At the r2SCAN+U level, 9R-barium manganese trioxide shows a net magnetic moment of 0.0 μB/atom.